| formula | symmetry | case | method | result | measured |
|---|---|---|---|---|---|
| TaMoVCrC2 | P4mm | - | DFT-r2SCAN | formation energy -0.30 eV/atom | - |
| CsKCd2As2 | P4mm | - | DFT-HSE06 | computed smallest direct gap 0.868 eV | - |
| In3Sn2GeSb3 | R3 | - | SevenNet-l3i5 (machine-learned potential) | formation energy 0.02 eV/atom | - |
| TaTi2MoP4 | Pmm2 | - | DFT-HSE06 | formation energy -1.04 eV/atom | - |
| Sr2Ni2InSn5 | Amm2 | - | DFT-PBEsol | volume 23.9 Å³/atom | - |
| Cd4SnSe2Te3 | R3m | on the lattice of Pb4SnSe2Te3 | HISS | computed band gap 0.56 eV | - |
| TiHf2 | Cmmm | - | DFT-HSE06 | volume 21.0 Å³/atom | - |
| BeHgZnS3 | Imm2 | - | DFT-HSE06 | computed band gap 2.37 eV | - |
| CsKCaH4 | I4mm | - | PBEsol+D3(BJ) | formation energy -0.41 eV/atom | - |
| YGeBi | Cmcm | - | PBEsol+U+D3(BJ) | density of states within about 0.2 eV of the Fermi level 0.364 states/eV per atom | - |
| SnZnTe2 | P3m1 | - | DFT (LDA) | lowest optical phonon at the zone centre (negative if imaginary) 23.38 cm⁻¹ | - |
| WAl4 | I4/m | - | HISS+SOC | volume 15.0 Å³/atom | - |
| zinc-blende MgSe | F-43m | - | DFT-r2SCAN | formation energy -1.47 eV/atom | MgSe (phase not stated): formation enthalpy = -272.9 kJ/mol, or -1.414 eV/atom |
| ZrPtNiZn | I-4m2 | - | DFT-PBEsol | formation energy -0.62 eV/atom | - |
| Sn7Ge | Cm | - | DFT-r2SCAN | density of states within about 0.4 eV of the Fermi level 0.085 states/eV per atom; energy of mixing from Ge and Sn in the P63/mmc structure 26.37 meV/atom | - |
| YCuOSe | P4/nmm | at 10 GPa | DFT-r2SCAN | static dielectric constant 14.6 | - |